First-principles data

Au₃Pd₃Sn₂ in Amm2; PET-OMat-S (machine-learned potential); formation enthalpy -0.27 eV/atom
ilmenite CoMnO₃, +3% uniaxial strain parallel to [0001]; DFT-PBEsol; DOS within ~0.2 eV of E_F 0.549 states/eV per atom; maximum local spin moment 2.537 μB; total energy per atom referenced to zero strain 5.283 meV per atom; σ_uniaxial (tensile > 0) 6.577 GPa
LuNbO₈Si₂ in I4̄m2, (001) biaxial strain, ε = +1.5%; SCAN; calculated direct band gap 3.349 eV
AlO₄ScZn in R3m; rigid-ion Morse (force field); Voigt–Reuss–Hill shear modulus 72.03 GPa; aggregate Young's modulus Y (VRH) 193.1 GPa; elastic tensor component C11 295.1 GPa; elastic tensor component C12 162.0 GPa; elastic tensor component C13 151.2 GPa; elastic tensor component C33 292.0 GPa